Computed values

When the initial uptake of tricarbonyl(trimethylenemethane)ruthenium with no inhibitor on disordered RuO2 layer on Ru(0001), with 3.8 OH per nm² (a model of ruthenium's native oxide) versus amorphous SiO2 with 4.1 OH per nm² (at 10 Pa precursor) is calculated with transition-state theory on rev-vdW-DF2//r2SCAN+rVV10 (no better than guessing on published processes) (remark: this method missed its lab check on sticking probabilities; first steps on ideal surfaces, not a film's selectivity; one patch of a glass that a learned potential made; the reference surface relaxed to a lower form; the slab has a lower form; this approach missed its lab check on selectivity; uptake on oxidised Ru may be too low), the log10 of the uptake rate on oxidised Ru over that on SiO2 (150 °C) is 1.5.